{"formula": "PuMg₂", "sg": "#227", "xc": "PBEsol+SOC", "magnetic moment [μB/atom]": 1.88}
{"formula": "TiV₂CrC₄", "sg": "#160", "case": "+1.5% isotropic strain within the (0001) plane", "xc": "DFT-PBEsol", "volume [Å³/atom]": 9.0}
{"formula": "C₅₆H₆₂Si₂", "sg": "#2", "xc": "r²SCAN+D3(BJ)", "calculated band gap [eV]": 1.41}
{"formula": "RhCo5Ni4", "sg": "P3m1", "case": "-2.25% biaxial strain in the (0001) plane", "xc": "DFT-PBEsol", "density of states within about 0.2 eV of the Fermi level [states/eV per atom]": 1.089, "spin polarisation near the Fermi level [%]": -55.04, "largest spin moment on one atom [μB]": 1.731, "energy relative to the unstrained cell [meV/atom]": 18.98, "mean in-plane stress, positive in tension [GPa]": -12.89}